Crystal, Symmetry, Case, Method, Remark, Result
LaNi2Ga, R-3m, -, r2SCAN meta-GGA, -, volume 18 Å³/atom
CaCo4Sn6, -, "(001) film, about 9 Å thick (on the ordered crystal's own axes), with Si for the outermost Sn", DFT (PBEsol), -, mean distance to the nearest neighbour 2.456 Å; height between the outermost atoms 8.010 Å; distance from a replaced site to the nearest atom of the rest of the film 2.250 Å
In3Al2As4Sb, Imm2, "(010) surface, 4.3 Å film", HSEsol+SOC, doubtful: it includes the strain energy of another functional's geometry, surface energy 0.6 J/m2
KGeNO, Pca21, "(100) surface, 8.6 Å film", GAM, doubtful: it includes the strain energy of another functional's geometry, surface energy 0.7 J/m2
calcite-type FeBO3, R-3c, "neutral B-on-Fe antisite, 40-atom cell", r2SCAN50, -, calculated widest gap near the Fermi level 8.195 eV; calculated gap between filled and empty levels 8.195 eV; net spin moment of the cell 5 μB; largest spin moment on one atom 4.453 μB
MgRuCoSi, "F-43m, cubic", -, HISS, -, calculated band gap 0.0 eV
TiFe4Au, "F-43m, cubic", "neutral Va_Au defect, 24-atom cell", r2SCAN meta-GGA, doubtful, density of states within about 0.4 eV of the Fermi level 0.653 states/eV per atom; spin polarisation near the Fermi level -56.47 %; net spin moment of the cell 35.21 μB; largest spin moment on one atom 2.721 μB
Bi2Sb2S2TeSe3, "Cm, monoclinic", -, SCAN, -, hole mass (harmonic mean over directions) 0.489 m_e
Ca2Pd2SnGe3, Cm, -, PET-MAD-S 1.6 (machine-learned potential), -, transverse speed of sound in a polycrystal 2.226 km/s; elastic Debye temperature 273.0 K
Hf3Zn2, P4/mmm, "(110) surface, 6.8 Å film", r2SCAN+SOC, -, work function 4.2 eV
Pt4Cu3Sn, "I4/mmm, tetragonal", "(100) slab, 8.0 Å film", DFT (PBEsol), doubtful, density of states within about 0.2 eV of the Fermi level 0.472 states/eV per atom
ScTiTaO6, "P42nm, tetragonal", -, SevenNet-0+D3(BJ) (machine-learned potential), -, elastic constant C44 78.88 GPa; Poisson's ratio (Hill average) 0.320; longitudinal speed of sound in a polycrystal 7.317 km/s; transverse speed of sound in a polycrystal 3.766 km/s; elastic Debye temperature 556.6 K
Ni2As, "Fm-3m, cubic", -, DFT (PBEsol), without LO-TO splitting, top optical phonon 270 cm-1
PdTl2Br2Cl4, "I4/mmm, tetragonal", -, DFT (PBEsol), -, energy of formation -0.7 eV/atom
Ca2TaIr4Ga3, "C222, orthorhombic", "Si_Ga defect (4-fold site), 1 in 9", MACE-MPA-0 (machine-learned potential), -, substitution energy -0.6 eV
Ag2Ga2S3Te, "C2, monoclinic", "As_S defect (site 1 of 2), 1 in 12", DD-r2SCANH, -, calculated gap between filled and empty levels 0.000 eV; largest spin moment on one atom 0.246 μB